formula	case	method	remark	d<sub>min</sub>(Rh-Rh) in the cluster [angstrom]	shortest adsorbate–H(surface) distance [angstrom]	m<sub>s</sub> of the cluster (Hirshfeld, net) [Bohr magnetons]	adhesion energy relative to the free cluster frozen in its supported geometry (positive = bound) [eV]
Rh_2 cluster on Si(111):H with each top-layer Si atom bonded to one H	lowest energy found, reactions with the surface allowed	r²SCAN+rVV10	it reacts with the surface, and a lower structure may well be missing	2.81	1.73	0.0	7.51